Computed values

Within r2SCAN on r2SCAN+rVV10 geometries, a surface Hf atom (bonded to 6 O, and to Co of the adsorbate; 1.1 Å below the adsorbate-free surface's top heavy atom) beside intact adsorbed CoCp(CO)2 on bare m-HfO2(001) surface (surface coverage 0.95 nm⁻²) (remark: the surface is metastable, as it has a lower form; a bond of the surface opens) is found to have a ground-state q_Bader(Hf) of 2.52 e.